Calculated properties

HISS+SOC gives the monoclinic Mg$_{2}$TaN$_{3}$ (010) surface (space group C2/m, No. 12) (film thickness 4.6 Å) an E$_{vac}$ − E$_{CBM}$ of 4.3 eV.
HSE06 predicts that Fe2Ni7 (space group P-31m) (remark: doubtful: the cells may be in different spin or electronic states, so their differences needn't come from the stated change) has a N(E) within ~0.2 eV of E$_{F}$ of 0.211 states/eV per atom and a DOS spin polarization near E$_{F}$ of 4.39 %.
PET-MAD-S 1.6 (machine-learned potential) gives tetragonal Ti$_{3}$Nb$_{2}$ (space group I4/mmm, No. 139) a lowest ω$_{opt}$(Γ) (< 0 if imaginary) of 90.12 1/cm.
HSE06 gives a (100) film of CaPt2Ga2 (about 8 Å thick (on the ordered crystal's own axes)) a theoretical band-gap energy of 0.0 eV.
r²SCAN gives monoclinic Co$_{2}$Hf$_{3}$Ge$_{4}$ (space group C2/m, No. 12) a volume of 16 Å³ per atom.
r²SCAN gives Al incorporated on the Ga sublattice (Al$_\text{Ga}$) in trigonal LaY$_{2}$Ga$_{6}$ (space group P-31m, No. 162) (sublattice concentration 1/18) a N(E) within ~0.4 eV of E$_{F}$ of 0.404 states/eV per atom.
PBEsol predicts that a (100)-oriented slab of NiS$_{2}$ (~9 Å thick, outermost S replaced by Se) has an avg. NN distance r$_{NN}$ of 2.178 angstrom, a thickness between the outermost atoms of 8.688 angstrom and a minimum distance d$_{min}$ from a substitution site to any atom in the rest of the slab of 2.240 angstrom.
BEEF-vdW gives Sb incorporated on the Te sublattice (Sb$_\text{Te}$) (site 1 of 3) in trigonal TiPt$_{2}$Se$_{3}$Te$_{3}$ (space group P3m1, No. 156) (sublattice concentration 1/12) (remark: doubtful: it includes the strain energy of another functional's geometry) an energy of substitution of 0.1 eV.
r²SCAN predicts that monoclinic Mo$_{2}$Rh$_{2}$Pt$_{5}$ (space group C2/m, No. 12) has a N(E) within ~0.2 eV of E$_{F}$ of 0.827 states/eV per atom.
MACE-MPA-0 (machine-learned potential) predicts that orthorhombic FePd$_{5}$Cu$_{6}$ (space group Immm, No. 71) has an isotropic shear modulus μ (Hill approximation) of 46.94 GPa, a modulus of elasticity (Hill average) of 126.8 GPa, a Poisson's ratio from the Hill-averaged bulk and shear moduli of 0.351, a longitudinal acoustic velocity (polycrystalline average) of 4.556 km s⁻¹, a v$_{t}$ (polycrystal) of 2.182 km s⁻¹ and an elastic-constant Debye temperature T$_{D}$ of 306.0 K.
PBEsol predicts that a neutral Pd antisite on the Mn site (Pd$_\text{Mn}$) in tetragonal MnPd$_{2}$Ga (space group P4/mmm, No. 123) (32-site supercell) has a mean outward relaxation of the nearest neighbours around the defect of 0.011 angstrom and a maximum host-atom displacement of 0.103 angstrom.
GLLB-SC gives monoclinic Ba$_{2}$SrSTeSe (space group Pm, No. 6) a directional harmonic mean hole mass ⟨1/m$_{h}$*⟩⁻¹ of 0.591 m₀.
PBEsol predicts that a (10-10)-oriented slab of La$_{6}$In$_{2}$Sb (around 8 Å in thickness, indices relative to the ordered structure's axes, outermost In exchanged for Al) has a theoretical band-gap energy of 0.0 eV.
HSE06+D3(BJ) gives a neutral S antisite on the Se site (S$_\text{Se}$) (site 8 of 9) in triclinic Ti$_{2}$Sn$_{3}$SSe$_{9}$ (space group P1, No. 1) (30-site supercell, all Δμ = 0 relative to the elemental phases) (remark: doubtful: it includes the strain energy of another functional's geometry) an E$_{form}$ of -0.3 eV.
EAM (force field) gives Ag2Cu2Al (space group P3m1) a stiffness matrix element C44 of 26.39 GPa and a Poisson's ratio from the Hill-averaged bulk and shear moduli of 0.370.
PBEsol predicts that the (010) surface of Zn3In (space group Cmcm) (12.6 Å film) has an electron work function of 4.2 eV.
PBEsol gives orthorhombic LaCuGe$_{2}$ (space group Cmcm, No. 63) a volume of 20 Å³ per atom.
r²SCAN predicts that a neutral Sc monovacancy (V$_\text{Sc}$) (next to 3 C) in rhombohedral Sc$_{8}$C$_{3}$Se$_{4}$O (space group R-3m, No. 166) (32-site supercell) has a N(E) within ~0.4 eV of E$_{F}$ of 0.162 states/eV per atom.
r²SCAN predicts that Y incorporated on the Sr sublattice (Y$_\text{Sr}$) (14-fold site) in hexagonal Ba$_{2}$Sr$_{3}$InGa$_{5}$ (space group P-6m2, No. 187) (sublattice concentration 1/12) has a N(E) within ~0.4 eV of E$_{F}$ of 0.548 states/eV per atom.
PBEsol gives the rhombohedral MgZrO$_{3}$ (11-20) surface (space group R-3, No. 148) (film thickness 5.3 Å) an E$_{vac}$ − E$_{CBM}$ of 2.8 eV.
r²SCAN predicts that a neutral W vacancy (next to 4 Mo and 4 W) in W5Mo2 (space group R-3m) (28-atom cell) has a mean outward relaxation of the nearest neighbours around the defect of -0.010 angstrom and a maximum host-atom displacement of 0.032 angstrom.
r2SCAN+rVV10 gives tetragonal Cs$_{2}$NiCl$_{5}$ (space group I4mm, No. 107) a volume of 32 Å³ per atom.
PBEsol gives I incorporated on the Te sublattice (I$_\text{Te}$) in orthorhombic ordered PbS$_{0.75}$Te$_{0.25}$ (space group Amm2, No. 38) (sublattice concentration 1/4) a lattice parameter a of 4.253 angstrom, a lattice parameter b of 12.13 angstrom, a unit-cell parameter c of 8.642 angstrom, a mean distance between the dopant and its 6 nearest neighbours of 3.240 angstrom and a per-atom volume change ΔV/V$_{0}$ of 0.620 %.
SG4 gives the hexagonal Ba$_{2}$AuCuAs$_{2}$ (11-20) surface (space group P-6m2, No. 187) (film thickness 6.6 Å) (remark: doubtful: the gap is so narrow that the bands may be crossed or inverted) a theoretical band-gap energy of 0.0 eV.